Relaxed structures from a DFT study of interstitial O at the threading edge (a-type) dislocation in GaN (P63mc)

They can include metastable forms and reference structures, such as a clean host or a free molecule. Learned potentials proposed many of the starting structures, and made any amorphous part.

The defect in the perfect supercell (Ga336N336O, charge -2), relaxed in r2SCAN:
673
Lattice="17.5099 -19.2996 0 20.6935 19.2996 0 0 0 10.3674" pbc="T T T"
Ga 23.88 -11.94 -0.001
Ga 15.918 -9.189 -0.001
Ga 19.101 -9.189 -0.001
Ga 22.286 -9.187 0
Ga 25.471 -9.186 0
Ga 14.325 -6.432 0
Ga 17.509 -6.432 0.001
Ga 20.694 -6.432 0.001
Ga 23.878 -6.431 0
Ga 15.917 -3.676 0.001
Ga 19.101 -3.676 0.001
Ga 22.286 -3.676 0.001
Ga 14.325 -0.919 0
Ga 17.509 -0.919 0.001
Ga 20.694 -0.919 0.001
Ga 23.878 -0.919 0
Ga 12.733 1.837 -0.001
Ga 15.917 1.837 0.001
Ga 19.101 1.837 0.002
Ga 22.286 1.837 0.001
Ga 25.47 1.837 -0.001
Ga 3.224 1.885 0.01
Ga 34.977 1.885 0.011
Ga 11.141 4.595 -0.001
Ga 14.324 4.593 0.001
Ga 17.509 4.593 0.001
Ga 20.694 4.593 0.001
Ga 23.878 4.593 0
Ga 27.062 4.593 -0.001
Ga 15.915 7.348 0
Ga 19.101 7.349 0.001
Ga 22.286 7.349 0
Ga 25.471 7.348 -0.001
Ga 9.551 7.354 -0.001
Ga 12.733 7.352 0
Ga 20.693 10.103 0.001
Ga 20.693 15.493 0.082
N 20.695 17.319 0.156
N 17.51 -17.432 1.93
N 15.91 -14.688 1.945
N 19.11 -14.688 1.945
N 7.962 -6.433 1.948
N 30.241 -6.435 1.948
N 6.373 -3.677 1.94
N 9.554 -3.676 1.948
N 28.649 -3.677 1.948
N 31.83 -3.679 1.94
N 4.808 -0.91 1.915
N 7.973 -0.916 1.943
N 30.23 -0.917 1.943
N 33.395 -0.911 1.914
N 6.382 1.846 1.947
N 28.645 1.839 1.95
N 31.821 1.845 1.947
N 19.081 12.817 1.947
N 22.305 12.818 1.948
N 15.912 12.857 1.946
N 25.474 12.858 1.946
N 17.511 15.608 1.92
N 23.876 15.609 1.921
N 22.3 -14.683 1.951
N 11.136 -11.937 1.952
N 14.322 -11.936 1.951
N 17.51 -11.937 1.95
N 20.698 -11.936 1.952
N 23.884 -11.936 1.953
N 9.549 -9.187 1.952
N 12.733 -9.184 1.952
N 15.918 -9.184 1.953
N 19.103 -9.183 1.953
N 22.288 -9.184 1.953
N 25.471 -9.185 1.953
N 11.144 -6.431 1.951
N 14.327 -6.43 1.953
N 17.51 -6.429 1.954
N 20.694 -6.429 1.954
N 23.877 -6.43 1.953
N 27.06 -6.432 1.952
N 12.736 -3.675 1.952
N 15.919 -3.674 1.954
N 19.102 -3.674 1.955
N 22.285 -3.675 1.954
N 25.467 -3.675 1.952
N 1.681 -0.853 1.969
N 11.149 -0.918 1.95
N 14.329 -0.919 1.953
N 17.511 -0.919 1.955
N 20.693 -0.919 1.955
N 23.874 -0.919 1.953
N 27.054 -0.919 1.95
N 36.524 -0.853 1.967
N 9.558 1.841 1.95
N 12.737 1.837 1.953
N 15.919 1.836 1.954
N 19.101 1.836 1.955
N 22.284 1.836 1.954
N 25.465 1.837 1.953
N 3.227 1.884 1.957
N 34.975 1.884 1.957
N 7.966 4.601 1.952
N 11.146 4.596 1.953
N 14.326 4.591 1.954
N 17.509 4.59 1.954
N 20.692 4.589 1.954
N 23.876 4.59 1.954
N 27.058 4.592 1.952
N 30.238 4.599 1.951
N 33.413 4.617 1.951
N 15.914 7.342 1.953
N 19.1 7.342 1.954
N 22.285 7.342 1.953
N 25.471 7.343 1.952
N 9.554 7.355 1.953
N 12.734 7.35 1.953
N 28.65 7.353 1.952
N 11.142 10.11 1.952
N 14.323 10.104 1.951
N 17.501 10.086 1.951
N 20.693 10.091 1.954
N 23.885 10.087 1.951
N 27.062 10.105 1.951
N 20.693 15.434 2.047
Ga 20.694 17.43 2.271
Ga 3.203 -1.832 2.541
Ga 35.002 -1.831 2.539
Ga 14.318 -15.606 2.599
Ga 17.51 -15.617 2.578
Ga 20.702 -15.606 2.599
Ga 12.731 -12.859 2.592
Ga 15.917 -12.865 2.588
Ga 19.102 -12.865 2.588
Ga 22.288 -12.858 2.593
Ga 11.141 -10.105 2.591
Ga 14.325 -10.107 2.591
Ga 17.51 -10.109 2.591
Ga 20.694 -10.107 2.592
Ga 23.879 -10.105 2.592
Ga 27.061 -10.108 2.591
Ga 12.733 -7.35 2.591
Ga 15.917 -7.351 2.592
Ga 19.101 -7.351 2.593
Ga 22.286 -7.35 2.592
Ga 28.654 -7.351 2.589
Ga 9.549 -7.349 2.589
Ga 25.471 -7.35 2.592
Ga 4.769 -4.591 2.572
Ga 7.955 -4.592 2.584
Ga 11.14 -4.593 2.589
Ga 14.325 -4.594 2.592
Ga 17.509 -4.595 2.593
Ga 20.694 -4.595 2.593
Ga 23.878 -4.594 2.592
Ga 27.063 -4.593 2.589
Ga 30.248 -4.593 2.584
Ga 6.369 -1.833 2.574
Ga 9.551 -1.837 2.586
Ga 12.734 -1.838 2.591
Ga 15.917 -1.838 2.593
Ga 19.101 -1.838 2.593
Ga 22.285 -1.838 2.593
Ga 25.469 -1.838 2.591
Ga 28.653 -1.837 2.586
Ga 31.835 -1.833 2.573
Ga 4.775 0.921 2.584
Ga 7.958 0.921 2.586
Ga 11.141 0.919 2.59
Ga 14.325 0.918 2.592
Ga 17.509 0.918 2.593
Ga 20.694 0.918 2.593
Ga 23.878 0.918 2.592
Ga 27.062 0.919 2.59
Ga 30.245 0.92 2.586
Ga 33.428 0.921 2.583
Ga 1.608 0.955 2.554
Ga 36.595 0.955 2.553
Ga 6.366 3.678 2.588
Ga 9.549 3.676 2.59
Ga 12.732 3.675 2.592
Ga 15.917 3.674 2.593
Ga 19.101 3.674 2.593
Ga 22.286 3.675 2.593
Ga 25.47 3.675 2.592
Ga 28.655 3.675 2.59
Ga 31.838 3.678 2.588
Ga 7.959 6.435 2.591
Ga 11.141 6.433 2.592
Ga 14.323 6.429 2.592
Ga 17.508 6.43 2.592
Ga 20.694 6.43 2.592
Ga 23.878 6.43 2.592
Ga 27.063 6.43 2.591
Ga 30.245 6.434 2.591
Ga 12.733 9.19 2.591
Ga 15.912 9.182 2.591
Ga 19.1 9.185 2.591
Ga 22.287 9.185 2.591
Ga 25.474 9.182 2.591
Ga 28.653 9.19 2.59
Ga 14.326 11.948 2.587
Ga 17.499 11.928 2.59
Ga 20.693 11.943 2.586
Ga 23.888 11.928 2.59
Ga 27.061 11.948 2.587
Ga 15.924 14.709 2.572
Ga 19.076 14.659 2.615
Ga 22.31 14.659 2.616
N 20.694 17.451 4.399
N 14.322 -15.613 4.55
N 17.51 -15.599 4.527
N 20.698 -15.612 4.55
N 12.732 -12.859 4.545
N 15.916 -12.854 4.541
N 19.104 -12.854 4.541
N 22.289 -12.858 4.545
N 11.142 -10.105 4.545
N 14.325 -10.102 4.544
N 17.51 -10.101 4.544
N 20.695 -10.101 4.545
N 23.878 -10.104 4.545
N 27.06 -10.109 4.545
N 9.553 -7.352 4.543
N 25.468 -7.35 4.545
N 28.649 -7.354 4.543
N 12.735 -7.349 4.544
N 15.918 -7.347 4.545
N 19.102 -7.347 4.546
N 22.286 -7.348 4.546
N 4.789 -4.608 4.527
N 7.966 -4.598 4.537
N 11.146 -4.594 4.542
N 14.328 -4.593 4.545
N 17.51 -4.592 4.546
N 20.693 -4.593 4.546
N 23.876 -4.593 4.545
N 27.057 -4.595 4.543
N 30.236 -4.599 4.537
N 3.242 -1.87 4.475
N 34.96 -1.871 4.473
N 6.385 -1.84 4.528
N 9.559 -1.838 4.539
N 12.738 -1.837 4.544
N 15.919 -1.837 4.546
N 19.102 -1.837 4.547
N 22.284 -1.837 4.546
N 25.465 -1.838 4.544
N 28.644 -1.839 4.539
N 31.818 -1.841 4.527
N 4.777 0.921 4.537
N 7.963 0.921 4.54
N 11.145 0.92 4.543
N 14.327 0.919 4.546
N 17.51 0.918 4.547
N 20.693 0.918 4.547
N 23.875 0.918 4.546
N 27.058 0.919 4.543
N 30.24 0.92 4.539
N 33.426 0.92 4.537
N 1.594 0.959 4.494
N 36.609 0.959 4.493
N 6.37 3.68 4.542
N 9.552 3.678 4.543
N 12.734 3.675 4.545
N 15.918 3.674 4.546
N 19.101 3.673 4.547
N 22.285 3.674 4.546
N 25.468 3.674 4.545
N 28.651 3.676 4.543
N 31.834 3.679 4.541
N 7.96 6.436 4.545
N 11.142 6.433 4.545
N 14.324 6.429 4.546
N 17.508 6.428 4.546
N 20.693 6.428 4.546
N 23.877 6.429 4.545
N 27.061 6.43 4.545
N 30.244 6.434 4.544
N 12.731 9.187 4.544
N 15.913 9.182 4.545
N 19.1 9.183 4.545
N 22.286 9.183 4.545
N 25.473 9.183 4.544
N 28.654 9.188 4.543
N 14.32 11.94 4.54
N 17.503 11.934 4.544
N 20.693 11.94 4.542
N 23.883 11.934 4.544
N 27.066 11.941 4.54
N 15.904 14.691 4.527
N 19.077 14.683 4.562
N 22.309 14.684 4.562
Ga 1.613 -0.923 4.993
Ga 36.589 -0.923 4.99
Ga 20.693 15.651 5.098
Ga 17.509 -17.458 5.162
Ga 15.92 -14.705 5.181
Ga 19.099 -14.705 5.181
Ga 22.28 -14.706 5.186
Ga 11.144 -11.947 5.183
Ga 14.327 -11.947 5.183
Ga 17.51 -11.948 5.181
Ga 20.692 -11.947 5.183
Ga 23.876 -11.947 5.184
Ga 9.551 -9.189 5.182
Ga 12.734 -9.189 5.183
Ga 15.918 -9.19 5.183
Ga 19.101 -9.19 5.184
Ga 22.285 -9.189 5.184
Ga 25.469 -9.189 5.184
Ga 7.958 -6.432 5.179
Ga 11.141 -6.432 5.182
Ga 14.325 -6.433 5.184
Ga 17.509 -6.433 5.184
Ga 20.693 -6.433 5.185
Ga 23.878 -6.432 5.184
Ga 27.062 -6.432 5.182
Ga 30.245 -6.433 5.179
Ga 6.366 -3.674 5.169
Ga 9.549 -3.675 5.178
Ga 12.733 -3.676 5.183
Ga 15.917 -3.676 5.185
Ga 19.101 -3.676 5.185
Ga 22.286 -3.676 5.185
Ga 25.47 -3.675 5.183
Ga 28.654 -3.675 5.178
Ga 31.837 -3.674 5.168
Ga 4.776 -0.921 5.165
Ga 7.958 -0.919 5.175
Ga 11.142 -0.919 5.181
Ga 14.325 -0.919 5.184
Ga 17.509 -0.919 5.185
Ga 20.694 -0.919 5.185
Ga 23.878 -0.919 5.184
Ga 27.061 -0.919 5.181
Ga 30.245 -0.919 5.175
Ga 33.427 -0.922 5.164
Ga 3.163 1.829 5.199
Ga 6.356 1.835 5.179
Ga 9.546 1.838 5.181
Ga 12.732 1.837 5.183
Ga 15.917 1.837 5.185
Ga 19.101 1.837 5.185
Ga 22.286 1.837 5.185
Ga 25.471 1.837 5.183
Ga 28.657 1.837 5.181
Ga 31.847 1.835 5.179
Ga 35.04 1.829 5.199
Ga 7.954 4.593 5.182
Ga 11.139 4.594 5.183
Ga 14.324 4.593 5.185
Ga 17.509 4.594 5.185
Ga 20.694 4.594 5.185
Ga 23.879 4.594 5.184
Ga 27.064 4.593 5.183
Ga 30.25 4.593 5.182
Ga 33.433 4.594 5.186
Ga 15.916 7.349 5.184
Ga 25.471 7.349 5.184
Ga 9.549 7.352 5.183
Ga 12.732 7.351 5.184
Ga 19.101 7.351 5.184
Ga 22.286 7.351 5.184
Ga 28.655 7.351 5.183
Ga 11.142 10.11 5.183
Ga 14.325 10.108 5.182
Ga 17.508 10.106 5.183
Ga 20.694 10.11 5.181
Ga 23.879 10.106 5.183
Ga 27.062 10.108 5.181
Ga 15.916 12.866 5.176
Ga 19.099 12.862 5.189
Ga 22.287 12.862 5.189
Ga 25.47 12.866 5.176
Ga 17.498 15.627 5.168
Ga 23.889 15.627 5.169
N 1.718 -0.947 6.897
N 36.482 -0.948 6.893
N 17.509 -17.424 7.089
N 15.913 -14.69 7.131
N 19.106 -14.69 7.131
N 22.286 -14.701 7.136
N 11.141 -11.944 7.136
N 14.323 -11.939 7.135
N 17.51 -11.939 7.135
N 20.696 -11.938 7.136
N 23.879 -11.943 7.136
N 9.55 -9.189 7.135
N 12.733 -9.186 7.136
N 15.918 -9.185 7.136
N 19.103 -9.184 7.137
N 22.287 -9.185 7.137
N 25.47 -9.187 7.137
N 7.961 -6.435 7.132
N 11.144 -6.431 7.135
N 14.327 -6.43 7.137
N 17.51 -6.43 7.138
N 20.694 -6.43 7.138
N 23.877 -6.431 7.137
N 27.059 -6.433 7.135
N 30.241 -6.436 7.132
N 6.374 -3.68 7.123
N 9.555 -3.676 7.132
N 12.737 -3.675 7.136
N 15.919 -3.675 7.138
N 19.102 -3.675 7.138
N 22.284 -3.675 7.138
N 25.467 -3.675 7.136
N 28.648 -3.677 7.132
N 31.828 -3.681 7.123
N 4.808 -0.918 7.115
N 7.972 -0.918 7.128
N 11.149 -0.918 7.134
N 14.329 -0.919 7.137
N 17.511 -0.919 7.138
N 20.693 -0.919 7.138
N 23.874 -0.919 7.137
N 27.054 -0.919 7.134
N 30.23 -0.919 7.128
N 33.394 -0.919 7.114
N 3.158 1.823 7.142
N 6.37 1.842 7.13
N 9.554 1.84 7.134
N 12.736 1.838 7.136
N 15.919 1.837 7.138
N 19.101 1.836 7.139
N 22.284 1.836 7.138
N 25.466 1.837 7.136
N 28.649 1.838 7.133
N 31.834 1.841 7.13
N 35.045 1.823 7.142
N 7.961 4.598 7.135
N 11.144 4.595 7.136
N 14.326 4.593 7.138
N 17.509 4.591 7.138
N 20.693 4.591 7.138
N 23.876 4.592 7.137
N 27.059 4.593 7.136
N 30.242 4.597 7.135
N 33.428 4.598 7.136
N 12.734 7.35 7.137
N 15.917 7.347 7.137
N 19.101 7.346 7.137
N 22.285 7.347 7.137
N 25.469 7.348 7.136
N 9.552 7.354 7.137
N 28.652 7.352 7.136
N 11.142 10.109 7.136
N 14.324 10.104 7.135
N 17.508 10.102 7.136
N 20.693 10.102 7.136
N 23.877 10.103 7.135
N 27.062 10.105 7.135
N 15.912 12.856 7.129
N 19.104 12.861 7.138
N 22.282 12.861 7.138
N 25.474 12.857 7.13
N 17.492 15.601 7.118
N 23.893 15.602 7.119
N 20.693 15.652 7.108
Ga 20.692 17.568 7.436
Ga 3.187 -1.838 7.708
Ga 35.015 -1.838 7.707
Ga 14.34 -15.651 7.769
Ga 20.68 -15.651 7.768
Ga 17.509 -15.633 7.756
Ga 12.737 -12.871 7.773
Ga 15.917 -12.869 7.773
Ga 19.102 -12.87 7.773
Ga 22.282 -12.871 7.773
Ga 11.142 -10.109 7.774
Ga 14.325 -10.109 7.775
Ga 17.509 -10.111 7.775
Ga 20.694 -10.109 7.775
Ga 23.877 -10.109 7.775
Ga 27.06 -10.109 7.775
Ga 9.549 -7.351 7.773
Ga 12.733 -7.351 7.775
Ga 15.917 -7.352 7.776
Ga 19.102 -7.352 7.776
Ga 22.286 -7.351 7.776
Ga 25.47 -7.351 7.775
Ga 28.654 -7.351 7.773
Ga 4.776 -4.597 7.767
Ga 7.956 -4.593 7.768
Ga 11.14 -4.594 7.773
Ga 14.325 -4.595 7.776
Ga 17.509 -4.595 7.777
Ga 20.694 -4.595 7.777
Ga 23.878 -4.594 7.776
Ga 27.063 -4.594 7.773
Ga 30.247 -4.594 7.768
Ga 6.37 -1.836 7.762
Ga 9.55 -1.837 7.771
Ga 12.734 -1.838 7.775
Ga 15.917 -1.838 7.777
Ga 19.101 -1.838 7.777
Ga 22.286 -1.838 7.777
Ga 25.469 -1.838 7.775
Ga 28.652 -1.837 7.771
Ga 31.833 -1.836 7.762
Ga 1.482 0.802 7.814
Ga 36.719 0.801 7.814
Ga 4.748 0.923 7.759
Ga 7.95 0.92 7.768
Ga 11.139 0.919 7.773
Ga 14.324 0.919 7.776
Ga 17.509 0.919 7.777
Ga 20.694 0.919 7.777
Ga 23.878 0.919 7.776
Ga 27.064 0.919 7.773
Ga 30.253 0.919 7.768
Ga 33.455 0.922 7.759
Ga 6.36 3.674 7.772
Ga 9.547 3.676 7.773
Ga 12.732 3.675 7.775
Ga 15.917 3.675 7.777
Ga 19.101 3.675 7.777
Ga 22.286 3.675 7.776
Ga 25.471 3.675 7.775
Ga 28.657 3.675 7.773
Ga 31.843 3.673 7.772
Ga 7.957 6.432 7.775
Ga 11.141 6.433 7.775
Ga 14.325 6.432 7.776
Ga 17.509 6.432 7.776
Ga 20.694 6.432 7.776
Ga 23.878 6.432 7.776
Ga 27.063 6.432 7.775
Ga 30.247 6.432 7.774
Ga 12.734 9.19 7.775
Ga 15.918 9.189 7.774
Ga 19.102 9.19 7.775
Ga 22.285 9.19 7.775
Ga 25.469 9.19 7.774
Ga 28.653 9.19 7.774
Ga 14.327 11.947 7.771
Ga 20.693 11.949 7.778
Ga 27.06 11.947 7.771
Ga 17.511 11.95 7.77
Ga 23.875 11.951 7.77
Ga 15.917 14.702 7.766
Ga 19.11 14.725 7.757
Ga 22.276 14.726 7.757
O 20.687 18.901 8.664
N 14.303 -15.578 9.72
N 17.51 -15.592 9.712
N 20.717 -15.578 9.72
N 12.725 -12.845 9.726
N 15.915 -12.848 9.726
N 19.105 -12.848 9.726
N 22.295 -12.844 9.726
N 11.139 -10.1 9.727
N 14.325 -10.099 9.728
N 17.51 -10.099 9.728
N 20.696 -10.098 9.728
N 23.881 -10.099 9.728
N 27.062 -10.107 9.728
N 28.651 -7.352 9.726
N 9.551 -7.349 9.726
N 12.734 -7.347 9.728
N 15.918 -7.346 9.729
N 19.102 -7.346 9.729
N 22.286 -7.346 9.729
N 25.47 -7.348 9.728
N 4.772 -4.594 9.718
N 7.959 -4.594 9.722
N 11.144 -4.593 9.726
N 14.327 -4.592 9.729
N 17.51 -4.592 9.73
N 20.693 -4.592 9.73
N 23.877 -4.593 9.729
N 27.06 -4.594 9.726
N 30.243 -4.596 9.722
N 3.158 -1.823 9.671
N 6.368 -1.836 9.714
N 9.554 -1.837 9.724
N 12.736 -1.837 9.728
N 15.919 -1.837 9.73
N 19.102 -1.837 9.73
N 22.284 -1.837 9.73
N 25.467 -1.838 9.728
N 28.65 -1.838 9.723
N 31.836 -1.837 9.713
N 35.047 -1.822 9.669
N 4.799 0.934 9.713
N 7.971 0.921 9.721
N 11.147 0.919 9.726
N 14.328 0.919 9.729
N 17.51 0.918 9.73
N 20.692 0.918 9.73
N 23.875 0.918 9.729
N 27.055 0.918 9.726
N 30.232 0.92 9.721
N 33.403 0.933 9.713
N 6.376 3.685 9.726
N 9.555 3.678 9.727
N 12.735 3.675 9.729
N 15.918 3.674 9.73
N 19.101 3.673 9.73
N 22.284 3.673 9.73
N 25.467 3.674 9.728
N 28.648 3.676 9.726
N 31.827 3.684 9.726
N 7.963 6.439 9.728
N 11.144 6.434 9.728
N 14.324 6.428 9.729
N 17.508 6.427 9.729
N 20.693 6.427 9.729
N 23.877 6.428 9.729
N 27.061 6.43 9.728
N 30.241 6.438 9.727
N 12.733 9.188 9.728
N 15.912 9.18 9.727
N 19.099 9.18 9.728
N 22.287 9.18 9.728
N 25.474 9.181 9.726
N 28.653 9.191 9.727
N 14.323 11.944 9.725
N 17.496 11.926 9.721
N 20.693 11.929 9.73
N 23.89 11.927 9.721
N 27.063 11.946 9.725
N 15.921 14.705 9.718
N 19.093 14.661 9.706
N 22.294 14.662 9.707
N 1.674 1.018 9.78
N 36.528 1.021 9.781
Ga 17.509 -17.455 10.34
Ga 1.527 -0.876 10.318
Ga 4.748 -0.909 10.331
Ga 33.457 -0.909 10.33
Ga 36.681 -0.874 10.314
Ga 17.539 15.646 10.334
Ga 23.848 15.645 10.335
Ga 15.915 -14.702 10.356
Ga 19.104 -14.702 10.356
Ga 22.293 -14.686 10.364
Ga 11.139 -11.939 10.366
Ga 14.325 -11.943 10.365
Ga 17.51 -11.946 10.364
Ga 20.694 -11.944 10.365
Ga 9.548 -9.186 10.366
Ga 12.733 -9.187 10.366
Ga 7.955 -6.429 10.362
Ga 11.14 -6.431 10.365
Ga 27.063 -6.431 10.366
Ga 30.247 -6.43 10.362
Ga 6.356 -3.67 10.354
Ga 9.545 -3.674 10.362
Ga 12.732 -3.675 10.366
Ga 25.471 -3.675 10.366
Ga 28.658 -3.674 10.362
Ga 31.847 -3.67 10.354
Ga 7.95 -0.918 10.358
Ga 11.139 -0.919 10.364
Ga 27.064 -0.919 10.364
Ga 30.254 -0.918 10.358
Ga 6.372 1.839 10.36
Ga 9.55 1.838 10.364
Ga 28.653 1.837 10.364
Ga 31.831 1.838 10.36
Ga 7.959 4.597 10.366
Ga 30.244 4.596 10.365
Ga 33.419 4.614 10.364
Ga 28.652 7.353 10.366
Ga 11.143 10.111 10.366
Ga 14.326 10.111 10.365
Ga 17.505 10.101 10.365
Ga 23.882 10.101 10.365
Ga 27.06 10.111 10.365
Ga 19.089 12.846 10.362
Ga 22.298 12.847 10.362
Ga 15.921 12.873 10.36
Ga 25.465 12.873 10.36
